First-principles data

| crystal | symmetry | system | theory | remark | result |
|---|---|---|---|---|---|
| ordered Mg₀.₅Zn₀.₅Se (112̄0) | R3m, rhombohedral | film 16.6 angstroms in thickness | PBE | - | ionisation energy 5.9 eV |
| Cd₃Zn₃S₅Se | P3m1, trigonal | - | LDA | - | calculated max. energy gap near EF 1.191 eV; calculated ε(lowest unoccupied) − ε(highest occupied) 1.191 eV |
| MgZn₂Se₃ (112̄0) | P3m1, trigonal | film 8.1 angstroms in thickness | LDA | doubtful: it includes the strain energy of another functional's geometry | surface energy 0.5 J/m2 |
| 1T-TiSe2 | P-3m1 | neutral Se interstitial, 27-atom cell | LDA | - | density of states N(E) averaged over approximately EF ± 0.4 eV 0.426 states/eV per atom |